At the r²SCAN with HSE06 band edges level, Eu on Ca's site in Ca2LaNbO6 [R3] (site 3a at 0 0 0, in the growth that favours it most) shows a formation energy with Fermi level in mid gap of -0.38 eV.